Simulation summary

1. Mg₂Ni₆C (Fm3̄m): DFT (r2SCAN) Ni–C nearest-neighbor distance 1.88 Å, Mg–Ni nearest-neighbor distance 2.59 Å
2. Sr₂MgAu₄Ge₃ (P4̄m2): DFT (r2SCAN) Au–Ge nearest-neighbor distance 2.55 Å, Mg–Au nearest-neighbor distance 2.68 Å, Sr–Ge nearest-neighbor distance 3.36 Å
3. Rb₈O₅ (C2/m): r²SCAN+rVV10 Rb–O nearest-neighbor distance 2.65 Å
4. LiGdPtSn (F4̄3m): DFT (r2SCAN) Gd–Pt nearest-neighbor distance 2.92 Å, Li–Gd nearest-neighbor distance 2.92 Å, Li–Sn nearest-neighbor distance 2.92 Å
5. HfZrAg₃ (P4/nmm): DFT (r2SCAN) minimum Ag–Ag interatomic distance 2.85 Å, Hf–Ag nearest-neighbor distance 2.93 Å, Zr–Ag nearest-neighbor distance 2.93 Å
6. Pu₄AsBr₅ (C2/m): r²SCAN+rVV10 Pu–As nearest-neighbor distance 2.87 Å, Pu–Br nearest-neighbor distance 2.92 Å
7. Sc₃Ni₄Sn₄ (Immm): DFT (r2SCAN) Ni–Sn nearest-neighbor distance 2.47 Å, Sc–Ni nearest-neighbor distance 2.89 Å
8. Ta₄W₃Ru (Pmmm): DFT (r2SCAN) Ta–Ru nearest-neighbor distance 2.76 Å, Ta–W nearest-neighbor distance 2.76 Å
9. Cs₂TiBr₄ (I4/mmm): r²SCAN+U+rVV10 Ti–Br nearest-neighbor distance 2.70 Å, Cs–Br nearest-neighbor distance 3.58 Å
10. Y₃Al (Pmmn): DFT (r2SCAN) Y–Al nearest-neighbor distance 3.21 Å, minimum Y–Y interatomic distance 3.25 Å
11. RbAg5F8 (C2/m): DFT (r2SCAN) Ag–F nearest-neighbor distance 2.15 Å, Rb–F nearest-neighbor distance 2.95 Å
12. La₉Sb₅O₅ (P4/n): r²SCAN+rVV10 La–O nearest-neighbor distance 2.32 Å, La–Sb nearest-neighbor distance 3.29 Å
13. Cs₄Ge₃Br₁₀ (I4/mmm): r²SCAN+rVV10 Ge–Br nearest-neighbor distance 2.74 Å, Cs–Br nearest-neighbor distance 3.58 Å
14. Ni₇AlP₂ (I4/mmm): DFT (r2SCAN) Ni–P nearest-neighbor distance 2.19 Å, Ni–Al nearest-neighbor distance 2.52 Å, minimum Ni–Ni interatomic distance 2.52 Å
15. Y₃Cu₂Ga (P3̄m1): DFT (r2SCAN) Y–Cu nearest-neighbor distance 2.96 Å, Y–Ga nearest-neighbor distance 3.04 Å
16. Na₂Sb(SO₄)F₃ (Cmce): DFT (r2SCAN) S–O nearest-neighbor distance 1.47 Å, Sb–F nearest-neighbor distance 1.98 Å, Na–F nearest-neighbor distance 2.36 Å, Na–O nearest-neighbor distance 2.37 Å